Within rev-vdW-DF2, the band of the O-H stretch of weakly hydrogen-bonded OH bonded to Si (the lower in wavenumber of 2 such; 2 modes per cell) at the reacting site after the step O-SiMe3* + AlCl3 → O-AlCl2* + SiMe3Cl (earlier: SiMe3(NMe2) binds at O-H and loses NMe2 as HNMe2) on SiO2(101) (α-cristobalite, 4.9 single silanols/nm²) (slab model with a cell area of 1.6 nm²) (remark: the product may have lower forms) is found to have an avg. bond length (stretching bonds) of 0.981 Å.